Simulation summary

formula & system & theory & remark & stable charge across the gap of amorphous InGaZnO4 [e] \\
\hline
Si on Ga's site near the interface of amorphous SiO2 on amorphous InGaZnO4 & 3.0 Å into the amorphous InGaZnO4 from interface 2, at a site bonded to 4 O & TASK & one site in one model; shallow levels aren't counted & 1 \\